According to r2SCAN meta-GGA, half-Heusler NbCoSb (space group F-43m) has a maximum local magnetic moment of 0.62 μB, a saturation magnetic polarisation J_s of 0.22 T, a magnitude of the spin polarization at the Fermi level of 92 % and an energy change from FM to the most stable non-FM ordering of 21 meV per magnetic atom.
At the r2SCAN meta-GGA level, Ti2TcFe (space group Fm-3m) shows a maximum local magnetic moment of 1.39 μB, a saturation magnetic polarisation J_s of 0.10 T, a magnitude of the spin polarization at the Fermi level of 40 % and an energy change from FM to the most stable non-FM ordering of 54 meV per magnetic atom.
According to r2SCAN meta-GGA, Gd4CoCd (space group F-43m) has a maximum local magnetic moment of 7.51 μB, a saturation magnetic polarisation J_s of 0.00 T and a magnitude of the spin polarization at the Fermi level of 0.00 %.
According to r2SCAN meta-GGA, V4Zn (space group I4/mmm) has a maximum local magnetic moment of 1.47 μB, a saturation magnetic polarisation J_s of 0.00 T, a magnitude of the spin polarization at the Fermi level of 0.00 % and an energy change from FM to the most stable non-FM ordering of -74 meV per magnetic atom.